| Formula | Space group | Case | Functional | Result |
|---|---|---|---|---|
| NiInF6 | C2, No. 5 | element: Li | derived from the filling of voids (a learned potential's choice of filling) | gravimetric capacity when filled with Li 91 mAh/g |
| ZrRuSi | P-62m, No. 189 | - | DFT-r2SCAN | net magnetic moment μ 0.0 Bohr magnetons per atom |
| MnIr2B3 | P-62m, No. 189 | - | DFT-r2SCAN | mass density 13.24 g/cc; formation energy with respect to competing phases 135 meV per atom; cohesive energy of the solid 6.20 eV atom⁻¹; D(EF) 0.27 per eV per atom |
| GdMgPd | P-62m, No. 189 | - | DFT-PBE | modulus of rigidity 20 GPa; Young's modulus 55 GPa |